NaLiTe (Pnma) by Pollmann-Büttner model on r2SCAN+rVV10, with the ions' screening -> binding energy of the direct exciton with the ions' screening 0.0416 eV, radius of the direct exciton with the ions' screening 18.4 Å
Zn2InN2F (I-4m2) by Pollmann-Büttner model on r2SCAN+rVV10, with the ions' screening -> binding energy of the direct exciton with the ions' screening 0.0098 eV, radius of the direct exciton with the ions' screening 57.9 Å
YSCl (Pmmn) by Pollmann-Büttner model on r2SCAN+rVV10, with the ions' screening -> binding energy of the direct exciton with the ions' screening 0.1476 eV, radius of the direct exciton with the ions' screening 6.7 Å
LiInS2 (Cmmm) by Pollmann-Büttner model on PBEsol, with the ions' screening -> binding energy of the direct exciton with the ions' screening 0.0630 eV, radius of the direct exciton with the ions' screening 15.7 Å